Task: estimate the MACE-MPA-0 (machine-learned potential) result for MgCoB (P4/nmm).
Answer: heat of formation -0.20 eV per atom

Q: What does WC give for Rb₃AuI₂ (I4/mmm) (remark: doubtful: it includes the strain energy of another functional's geometry)?
A: The heat of formation is -1.19 eV per atom.

Task: estimate the PET-OMat-S (machine-learned potential) result for CaSn2Te3 (Immm).
Answer: heat of formation -0.73 eV per atom

Q: What does HSE06+D3(BJ) give for HfZr₂Se₃Te₃ (Cm) (remark: doubtful: it includes the strain energy of another functional's geometry)?
A: The heat of formation is -1.25 eV per atom.

Q: What does HSE06 give for CsPdTe (C2/m) (remark: doubtful: it includes the strain energy of another functional's geometry)?
A: The heat of formation is -0.87 eV per atom.

Q: What does PET-OMAD-S (machine-learned potential) give for Ga₃NP₂ (Imm2)?
A: The heat of formation is -0.35 eV per atom.

Q: What does r2SCAN give for BaAu2SnSeS3 (P1)?
A: The heat of formation is -0.88 eV per atom.

Task: estimate the HSE06 result for CaPd₄Ga₆ (P6̄m2).
Answer: heat of formation -0.71 eV per atom

Q: What does MACE-MPA-0 (machine-learned potential) give for ScPt₃Ga₃ (R3̄)?
A: The heat of formation is -0.81 eV per atom.

Task: estimate the PET-MAD-S 1.6 (machine-learned potential) result for Pb8Se3Te2S3 (P2/m).
Answer: heat of formation -0.61 eV per atom

Task: estimate the PET-OMat-S (machine-learned potential) result for PtNi₅ (P4/mmm).
Answer: heat of formation 0.00 eV per atom

Task: estimate the optB88-vdW result for Sc₄FeBi (C2/c) (remark: doubtful: it includes the strain energy of another functional's geometry).
Answer: heat of formation -0.38 eV per atom